compound, system, theory, CO adsorption energy (RPA) [eV]
Cu3Au-type ZrPt3(111) surface, sites: 2, "RPA, on RPBE's structures", -1.17